Simulation summary

Within WC, YLiS2 (space group P2/m) (remark: doubtful: it includes the strain energy of another functional's geometry) is found to have an enthalpy of formation of -1.89 eV/atom.